Computed values

elementary step Si3H8* → SiH3SiH2* + SiH3* over the Si termination of NbSi2(10-12) in the presence of preadsorbed bromine (6.5 atoms/nm²), 1.53 nm² cell by harmonic transition-state theory on optB88-vdW//rev-vdW-DF2 (remark: the same calculation in rev-vdW-DF2 missed its lab check on clean surfaces' barriers; the surface itself rearranges; the layer rearranges into a higher form than its reference, and a lower one may exist; only an estimate, as no saddle converged) => log₁₀ of the reaction probability per gas-surface collision at 300 °C, without blocking by the layer -24.3
the gas-phase ligand exchange ScBr3 + GeH4 → ScHBr2 + GeH3Br by CCSD(T)//ωB97X-D3(BJ) (remark: not checked against measurements) => ΔH_rxn at 298 K 156.5 kJ/mol
Rh(CH2CHCH2)(CO)2 adsorbate on the RhAl(110) slab with mixed Al–Rh termination and a pre-existing adlayer of 2.0 CH3CH(CH2)CH3 units per nm², 1.01 nm² cell by rev-vdW-DF2 (remark: the layer rearranges into a higher form than its reference, and a lower one may exist) => q_Bader(ads) -1.30 e, ΔΦ_ads 0.08 eV, wavenumber of the stiffest harmonic adsorbate mode 3128 cm⁻¹
diamond (carbon), substitutional yttrium dopant (Y_C), net spin 1 μB at charge 0 and 0 μB at charge -1 by r2SCAN (remark: the carrier changes its orbital on the way; other motions may carry the capture; such barriers missed their lab check, and real ones can be far lower) => Marcus barrier height for hole trapping at the defect with charge -1 1.43 eV
baddeleyite-type hafnia, osmium incorporated on the hafnium sublattice (Os_Hf), charge +2, spin 1, about C1 symmetry, nucleus: Os with 7 O at 1.88 to 2.09 Å, part of the defect and with the most spin by DD-PBE0 on HSE06 geometries => spin density integrated over the atom's Voronoi cell 1.336 electrons
clean monoclinic WO3(001) surface, etch step *OH + *OH → *O + H2O(g) (H2O forming from OH and a neighbouring OH; once the site has reacted with 2 HF), 1.08 nm² cell by RPBE//r²SCAN+rVV10 (remark: not checked against measurements; the initial surface may have a lower form) => reaction energy with the separated products as the final state 1.08 eV, surface reaction energy before product desorption -0.38 eV
Al transport along the Σ5 (001) twist grain boundary in fcc Cu by RPBE (remark: the same calculation in r2SCAN missed its lab check) => Q ∥ [310] (incl. any defect formation) 0.78 eV
gaseous WH2Cl, name: chlorodihydridotungsten by binary-encounter-Bethe (BEB) theory on G0W0 levels//ωB97X-D3(BJ) (remark: not checked against measurements) => total ionisation cross section σ_ion for 10 eV electrons 0.256 Å², total ionisation cross section σ_ion for 12 eV electrons 0.767 Å², total ionisation cross section σ_ion for 15 eV electrons 2.50 Å², total ionisation cross section σ_ion for 20 eV electrons 5.19 Å², total ionisation cross section σ_ion for 30 eV electrons 8.28 Å², total ionisation cross section σ_ion for 50 eV electrons 10.2 Å²
Ge(100)-(2×1) with one OH and one H per dimer, all OH on the same side of the dimer row, reaction O-H* + AlMe2(OiPr) → O-AlMe(OiPr)* + CH4 (first ligand exchange), 1.28 nm² cell by ωB97M-V//r²SCAN+rVV10 (remark: r2SCAN+rVV10 missed its lab check on barriers) => energy barrier measured from the adsorbed state 1.14 eV, saddle-point energy relative to the separated reactants -0.83 eV, energy barrier of the reverse surface reaction, from adsorbed products 1.43 eV
SiH3Cl(ads) → SiH3(ads) + Cl(ads) on NiSi2(111) (Si termination, Ni precoverage 15.6 nm⁻²), 1.15 nm² cell by r²SCAN+rVV10//rev-vdW-DF2 (remark: not checked against measurements) => reaction energy with each species adsorbed separately -0.24 eV
the reaction SiH3N(CH3)2* → SiH2N(CH3)2* + H* on Si-terminated PtSi(011) (axes b < a < c) precovered with 17.7 Pt per nm², 1.58 nm² cell by rev-vdW-DF2 (remark: this method missed its lab check on clean surfaces' barriers; an adsorbed state may be short-lived; it may split as it lands; the saddle has no imaginary mode on a rigid slab) => E_a from the adsorbed reactant 0.01 eV
single Ru adatom at a B step (with a triangular microfacet) of Ru(0001), with Ta in every third edge site by RPBE (remark: the added element's arrangement is assumed) => energy at the lower step edge relative to the terrace -0.543 eV
wurtzite zinc oxide (P6_3mc), platinum incorporated on the zinc sublattice (Pt_Zn), neutral, 2 unpaired electrons, Pt relaxed off the site by PBEsol => closest Pt···O contact distance among O atoms adjacent to Pt or to its site before relaxation 2.01 Å, distance r(Pt–O) to the 2nd nearest of the O atoms adjacent to Pt or to its site before relaxation 2.08 Å, interatomic distance between Pt and the 3rd through 4th nearest of the oxygen atoms neighboring it or its unrelaxed position 2.25 Å
decomposition of Al(N(CH3)2)2Cl* to Al(N(CH3)2)Cl* and N(CH3)2* on the Al/Ru-terminated (110) surface of RuAl by rev-vdW-DF2 (remark: this method puts whole depositions too far uphill) => reaction energy with each species adsorbed separately 0.39 eV
the aqueous cleavage of the Si-O bond of SiF3-OSi(OH)3 (a cluster model of SiO2) by acid hydrolysis with H3O⁺, no further explicit waters, etchant at 1 mol/L, associative path by r²SCAN-D4/SMD//B3LYP-D4 (remark: this method missed its lab check; the change with temperature is unreliable; with so few waters the barrier may be far off) => log10 of the pseudo-first-order Eyring rate constant per bond in s⁻¹ at 80 °C and 1 mol/L etchant -4.3, log10 of the pseudo-first-order Eyring rate constant per bond in s⁻¹ at 160 °C and 1 mol/L etchant -2.2
interstitial Mn in amorphous Si3N4, charge +2, Fermi level at mid-gap, mean over cells' lowest sites by PBEsol on r²SCAN geometries (remark: not checked against measurements; a learned potential made the glass; the guest binds to a flaw of the glass in some cells; the glass settled further in some cells) => E_sol (ref. bulk Mn) 1.42 eV, E_sol vs. isolated Mn atom -3.13 eV
NH2/NH3-terminated GaN(0001) (3:1, one ligand on every top Ga) after HCl adsorption at 5.7 nm⁻², 1.05 nm² cell by rev-vdW-DF2//r²SCAN+rVV10 (remark: a rebuilt layer, which a real surface needn't reach; the polar slab has an unscreened field) => change in the vacuum level from the unmodified surface, with potentials aligned deep in the slab 1.21 eV
wz-AlN:Ca,Sn with 25% Ca and 25% Sn as percentages of all cation sites, stress-free, one quasi-random Al24Ca12Sn12N48 cell by PBEsol (remark: the same calculation in r2SCAN+rVV10 missed its lab check; the gap is narrow, which makes responses unsure) => ε_∞,⊥ 5.94, ion-clamped dielectric constant parallel to c 6.27
[Zr(P2O7)(H2O)6] species in an aqueous medium, square antiprismatic, singlet, ligand bound by 2 phosphoryl O; ligand, in any protonation state: pyrophosphate by B3LYP-D4/C-PCM with no outer waters => bond length r(O-H) at the H bearing the most positive charge 0.971 Å, ZPVE 475.9 kJ/mol, Zr coordination number 8
cubic Sc2O3 (Ia-3), Sr on Sc's site, on the 8a site with 6 O neighbours at a mean 2.12 Å by r2SCAN => d_NN(Sr–O) at q = 0 2.37 Å, off-center displacement of Sr (charge state 0) 0.04 Å
the reaction SiHCl3* → SiHCl2* + Cl* on Si-terminated CoSi2(111) precovered with 3.6 CO per nm², 1.12 nm² cell by RPBE//rev-vdW-DF2 (remark: not checked against measurements) => reaction energy with each species adsorbed separately -0.11 eV
a-GeSe2, one Xe atom, at one cell's lowest site, centred 1.84 Å from the nearest atom of the undisturbed glass, closest contact Xe to Se 3.60 Å, at rest by r²SCAN+rVV10 (remark: a learned potential made the glass; counted from a lower form of the glass) => highest harmonic normal-mode frequency of the gas species with the glass network fixed 60 cm⁻¹, guest harm. vib. freq. (2nd highest, glass fixed) 40 cm⁻¹, rigid-host harmonic frequency ω of guest mode 3 (in descending order of frequency) 30 cm⁻¹
amorphous In2O3, O atom (bonded to 3 In; 2.70 Å from the defect) at an O vacancy holding one H (charge +1; as H on metal; the missing O was bonded to 4 In; nearest metals In at 2.2 Å, In at 2.3 Å, In at 2.3 Å, In at 2.6 Å and In at 3.9 Å) by HSE06 on r²SCAN geometries (remark: such values missed their lab check; a learned potential made the glass) => nuclear quadrupole coupling constant C_Q of ¹⁷O 3.85 MHz
the reaction HI* → H* + I* on Ir(111) precovered with 2.5 Me-amd per nm², 1.61 nm² cell, Me-amd: N,N'-dimethylacetamidinate by r²SCAN+rVV10//rev-vdW-DF2 (remark: the same calculation in rev-vdW-DF2 missed its lab check on clean surfaces' barriers; any barrier to entering the layer is left out; the saddle is mainly another motion than the bond's breaking) => E_TS − E(gas-phase reactant) -0.44 eV
initially bare Mo(211), after adsorbing 1.0 Br per nm², reaction HBr(g) → Br(surface) + 1/2 H2(g), 0.97 nm² cell by r²SCAN+rVV10 (remark: this method missed its lab check; r2SCAN+rVV10's magnetism here may be an artefact) => coverage-averaged reaction energy, 0 → this coverage -2.73 eV
ZB indium phosphide, phosphorus-on-indium antisite neighboring a phosphorus-on-indium antisite (P_In–P_In), charge -1, spin 1/2, about C1 symmetry, nucleus: In with 4 P at 2.55 to 2.58 Å, 4.41 Å from the atom with the most spin by DD-PBE0 on HSE06 geometries (remark: this charge is never the stable one) => spin density integrated over the atom's Voronoi cell 0.029 electrons
orthorhombic (Pca2_1) Hf0.5Zr0.5O2(111) ferroelectric capacitor with Ru(0001) electrodes at zero bias, 6 cation planes thick, ordered alloy, hcp Ru strained to fit the film, abrupt single-domain model, polarization counted from cubic fluorite, with Nb in place of the metal of the electrode's first plane at its top interface, polarized away from the top interface by TASK on r²SCAN+rVV10 geometries (remark: not checked against measurements) => out-of-plane electric field E_film (negative if opposed to the polarization P) 7.9 MV/cm
monoclinic gallium(III) oxide, aluminum incorporated on the gallium sublattice neighboring zinc incorporated on the gallium sublattice (Al_Ga–Zn_Ga), charge -1, on the Ga site with 6 O at 1.94 to 2.07 Å by r2SCAN (remark: such values missed their lab check) => O 1s binding energy shift relative to defect-free bulk in the initial-state approximation (single atom 1.2 Å from the defect centre) -1.03 eV, O 1s binding energy shift relative to defect-free bulk in the initial-state approximation (single atom 1.5 Å from the defect centre) -0.85 eV, O 1s binding energy shift relative to defect-free bulk in the initial-state approximation (single atom 2.4 Å from the defect centre) -0.45 eV, O 1s binding energy shift from the defect-free crystal in the initial-state approximation, for one atom 2.5 Å from the defect centre (lower value of 2 site types at this distance) -0.78 eV, initial-state O 1s core-level binding energy shift relative to the pristine crystal for an atom 2.5 Å from the defect center (higher value of 2 inequivalent site types at that distance) -0.51 eV, O 1s binding energy shift relative to defect-free bulk in the initial-state approximation (single atom 2.6 Å from the defect centre) -0.65 eV
bilayer of H-WSeTe (Se-W-Te from the bottom) in AbA AcA stacking, sites lettered from the bottom, anions in capitals by r²SCAN+rVV10 (remark: not checked against measurements) => ΔE relative to AbA BaB stacking 81.68 meV per unit cell, interlayer gap Δz between the interfacial atomic planes 4.013 Å, out-of-plane potential difference (top minus bottom, in vacuum) 1416.7 mV
α-cristobalite SiO2(101) surface with 4.9 single silanol groups per nm², C atom (in C6H20N4Ta; bonded to 3 H and N; one of 6 alike) of the adsorbed product of the step O-Ta(NMe2)4* + NH3 → O-Ta(NH2)(NMe2)3* + HNMe2 (earlier: Ta(NMe2)5 binds at O-H and loses NMe2 as HNMe2), coverage 0.61 per nm² by HSE06 ΔSCF on r²SCAN+rVV10 geometries (remark: not checked against measurements; the product may have lower forms) => ΔE_B(C 1s) relative to C bonded to 3 H and N in the free Ta(NMe2)5 molecule 0.74 eV
a-Ga-Zn-O (cation ratio Ga:Zn = 1:1), O atom (bonded to 1 Ga and 2 Zn; 3.68 Å from the defect) at an O vacancy (charge 0; the missing O was bonded to 3 Ga; nearest metals Ga at 1.6 Å, Ga at 1.7 Å, Ga at 2.4 Å, Zn at 3.0 Å and Zn at 3.4 Å) by HSE06 on r²SCAN geometries (remark: such values missed their lab check; a learned potential made the glass) => nuclear quadrupole coupling constant C_Q of ¹⁷O -4.52 MHz
wurtzite aluminum nitride (P6_3mc), boron incorporated on the aluminum sublattice neighboring an aluminum vacancy defect (B_Al–Vac_Al), charge -1, spin 1, about C1 symmetry, nucleus: Al with 4 N at 1.87 to 1.93 Å, 4.72 Å from the atom with the most spin by DD-PBE0 on HSE06 geometries (remark: the isotropic part lacks core polarization) => ²⁷Al Fermi contact coupling A_iso -13.5 MHz, ²⁷Al anisotropic hyperfine constant b (A∥ = a + 2b) 0.49 MHz